crystal  symmetry  case  method  remark  result  experiment
HfSiO4  I41/amd  Cl migration by the vacancy mechanism, zircon-type, on O's site, paired with a vacancy of O, charge +1  r²SCAN  only the highest hops were relaxed with spin polarisation  migration barrier (at least along [0 0 1]) 4.19 eV  -
germanium (Ge)  -  selenium substitutional  HSE06  further charges may be stable  transition level above valence band (+2/+1) 0.25 eV; transition level below conduction band (+2/+1) 0.52 eV; transition level above valence band (+1/0) 0.59 eV; transition level below conduction band (+1/0) 0.17 eV  Ge (Fd-3m): defect level above the valence band = 0.22 eV (single crystal, for Se, Se+ level, double donor, Hall effect), defect level below the conduction band = 268 meV (for Se, substitutional double donor, neutral state D0 (0/+)), defect level below the conduction band = 0.28 eV (for Se, 300 K, donor), defect level below the conduction band = 0.3 eV (for Se, donor)